At the r2SCAN+rVV10 level, the reaction Si-C + HCl → Si-Cl + H-C of one molecule with one Si-C bond in amorphous silicon oxycarbide with 9% C and no H (modelled as Si42C10O64) (at one 1.97 Å bond picked for a low transition state, with the attacked Si bonded to 2 O and 2 C, and the leaving C to 4 Si at angles of 84°, 104° and 129° to the bond, with the molecule beside it, before it reacts) (remark: the glass is a bond-switching model) shows a distance from the attacked Si to the leaving C of 1.98 Å, a distance from the attacked Si to the molecule's Cl of 3.97 Å, a distance from the molecule's Cl to the transferred H of 1.29 Å and a distance from the leaving C to the transferred H of 4.14 Å.
At the r2SCAN+rVV10 level, the reaction Si-CH3 + CH3OH → Si-OCH3 + CH4 of one molecule with one Si-CH3 bond in methyl-terminated OSG (SiCOH) with Me/Si ≈ 0.33 (Si30C10O55H30 cell) (pre-reactive complex, single site picked for low TS energy, d(Si–C) = 1.84 Å, attacked Si coordination 3 O + 1 C, leaving C coordination 3 H + 1 Si, angles to the bond at C = 110°, 111°, 112°) (remark: the glass is a bond-switching model) shows a distance from the attacked Si to the leaving C of 1.83 Å, a distance from the attacked Si to the molecule's O of 3.76 Å, a distance from the molecule's O to the transferred H of 0.97 Å and a distance from the leaving C to the transferred H of 2.95 Å.
According to r2SCAN+rVV10, the reaction Si-C + H2S → Si-SH + H-C of one molecule with one Si-C bond in amorphous hydrogenated silicon carbide (a-SiC:H) containing 42 at.% hydrogen (Si40C44H60 model) (at one 1.9 Å bond picked for a low transition state, with the attacked Si bonded to 4 C, and the leaving C to 4 Si at angles of 86°, 121° and 122° to the bond, in the product) (remark: the glass is a bond-switching model) has a distance from the attacked Si to the leaving C of 2.60 Å, a distance from the attacked Si to the molecule's S of 2.32 Å, a distance from the molecule's S to the transferred H of 2.10 Å and a distance from the leaving C to the transferred H of 1.09 Å.